{"compound": "BeZnHg3Te5", "space_group": "Pm", "method": "DFT-HSE06", "remark": "doubtful: it includes the strain energy of another functional's geometry", "enthalpy of mixing ΔH_mix from the R3m end members BeZn4Te5 and BeHg4Te5 [meV/atom]": 4.106}
{"compound": "monoclinic Ba2GeSe4", "space_group": "P21/m, No. 11", "system": "iron substituting for germanium, 1 in 4", "method": "DFT (LDA)", "calculated gap between the highest occupied and lowest unoccupied levels [eV]": 0.155}